DFT results

crystal, space group, functional, remark, formation energy [eV per atom]
Ga2B2N3As, P-6m2, r2SCAN, doubtful: it includes the strain energy of another functional's geometry, 0.21